Simulation summary

| Compound | Space group | Functional | Density of states within about 0.2 eV of the Fermi level [states/eV per atom] |
|---|---|---|---|
| IrGe2 | Pnnm | HSE12s | 0.289 |